Simulation summary

With r2SCAN, we obtain for TiPdAuZn [F-43m] an enthalpy of formation of -0.48 eV per atom.
With r2SCAN+U, we obtain for Ni₂O₃H₃Cl [R-3m] an enthalpy of formation of -1.18 eV per atom.
Calculations on Ba2SrTeO6 [Fm-3m] with r2SCAN yield an enthalpy of formation of -2.55 eV per atom.
With r2SCAN, we obtain for HgZr [P4/mmm] an enthalpy of formation of -0.25 eV per atom.
With r2SCAN+rVV10, we obtain for AcH2At [P-3m1] an enthalpy of formation of -1.02 eV per atom.
Calculations on RhTa₂Zr₂ [I4/mmm] with r2SCAN yield an enthalpy of formation of -0.33 eV per atom.
Calculations on In₅Au₂Ba [C2/m] with r2SCAN yield an enthalpy of formation of -0.47 eV per atom.
Calculations on La₄CO₃ [P2/c] with r2SCAN yield an enthalpy of formation of -2.40 eV per atom.
With r2SCAN+rVV10, we obtain for Au₂Cs₅HCl [Cmcm] an enthalpy of formation of -0.67 eV per atom.
With r2SCAN, we obtain for Pd₄Nb₅Si₄ [I4/m] an enthalpy of formation of -0.67 eV per atom.
Calculations on zirconium(IV) molybdate [P-3m1] with r2SCAN yield an enthalpy of formation of -2.53 eV per atom.
With r2SCAN, we obtain for Na₂B₂₉ [Imm2] an enthalpy of formation of -0.02 eV per atom.